Calculated properties

ordered LaGa0.5Al2.5 (Amm2), (010) surface plane, film thickness 13.2 Å / N12 / calculated VBM–CBM gap: 0.00 eV
Pd4As (P-42_1c), (001) surface plane, film thickness 5.7 Å / HSEsol / calculated VBM–CBM gap: 0.00 eV
ZnNi4 (I4/m), (101) surface plane, film thickness 8.9 Å / GGA-PBEsol / calculated VBM–CBM gap: 0.00 eV
Mn2La3N5 (Immm), (100) surface plane, film thickness 7.2 Å / HISS (remark: not the ground state) / calculated VBM–CBM gap: 0.00 eV
Mo4Nb5 (I4/mmm), (101) surface plane, film thickness 12.1 Å / HSE03 / calculated VBM–CBM gap: 0.00 eV
Nb4Pd3PtGe4 (Pm) / r²SCAN / calculated VBM–CBM gap: 0.00 eV
Ta4FePt (P4/mcc), (101) surface, 5.9 Å film / HSE / calculated VBM–CBM gap: 0.00 eV
NiCu2Sn4 (C2/m), (010) surface, 4.1 Å film / HSE12 / calculated VBM–CBM gap: 0.00 eV
YAgSe2 (P-421m), (001) surface, 12.8 Å film / HSEsol / calculated VBM–CBM gap: 2.34 eV
Pd2RhV2 (I4/mmm), (001) surface plane, film thickness 9.4 Å / HSE / calculated VBM–CBM gap: 0.00 eV
Ti2ZrSe6 (C2/m) / HSE06+D3(BJ) (remark: doubtful) / calculated VBM–CBM gap: 0.22 eV
SrKBr3 (Cmcm), (110) surface plane, film thickness 12.6 Å / HISS+SOC / calculated VBM–CBM gap: 5.44 eV
Y2CuSe (Cmcm), (100) surface, 3.9 Å film / r²SCAN+D3(BJ) / calculated VBM–CBM gap: 0.00 eV
Zn2Au2Pd5 (C2/m), (010) surface plane, film thickness 7.9 Å / GGA-PBEsol / calculated VBM–CBM gap: 0.00 eV
Sn2HfS6 (C2/m) / HSE06@PBE / calculated VBM–CBM gap: 1.58 eV
BaSi2 (P6/mmm) / HSE / calculated VBM–CBM gap: 0.00 eV [measured: BaSi2 (orthorhombic, BaSi2 type, Pnma): band gap = 1.3 eV (300 K, indirect; one of two listed values)]
Ga2PdY (Cmcm) / r²SCAN / calculated VBM–CBM gap: 0.00 eV
SnF3 (Fm-3m) / HSE / calculated VBM–CBM gap: 4.33 eV
Al3Ag4 (C2/m), (110) surface plane, film thickness 8.3 Å / HSE12s / calculated VBM–CBM gap: 0.00 eV
Y2NiAs2 (P63/mmc) / HSE / calculated VBM–CBM gap: 0.00 eV
AlAg7 (I4/mmm), (100) surface plane, film thickness 8.1 Å / HSE / calculated VBM–CBM gap: 0.00 eV
NbRh, (001) film, about 11 Å thick, with V for the outermost Nb / HISS / calculated VBM–CBM gap: 0.00 eV
BiScSb2S6 (Cm) / B3PW91 / calculated VBM–CBM gap: 1.67 eV
Sc5As4Se (Immm), (010) surface plane, film thickness 10.8 Å / HSE / calculated VBM–CBM gap: 0.00 eV